{"formula": "Ti(CH3NCH2)(N(CH3)2)3 adsorbed on Si/Ti-terminated C54-TiSi2(131) (axes a < b < c)", "xc": "rev-vdW-DF2", "shortest N–Ti bond length between adsorbate and surface [Å]": 2.12, "internal C-H bond length of the adsorbate [Å]": 1.15, "largest Ti-N bond length inside the adsorbate [Å]": 2.19, "largest C-N bond length inside the adsorbate [Å]": 1.48}
{"formula": "SiMe2(NMe2)2 adsorbed on bare TiN(111), ending in Ti", "case": "coverage 1.08 per nm², intact", "xc": "rev-vdW-DF2", "remark": "at best metastable, as a reacted form is lower in r2SCAN+rVV10", "shortest bond from adsorbate N to surface Ti [Å]": 2.37}